Simulation summary

Task: estimate the DFT-PBEsol result for Li2CaOS (space group P4/mmm).
Answer: conduction-band effective mass 0.44 m0

Q: What does DFT-PBEsol give for F4 In3 Lu1 O4 (space group P1)?
A: The conduction-band effective mass is 0.30 m0.